Computed values

When Ga2ScAlO6 in R3 (R3 order with 88% unlike pairs) is calculated with DFT-PBEsol, the energy relative to the R3 ordering with 75% unlike pairs is 3.154 meV atom⁻¹.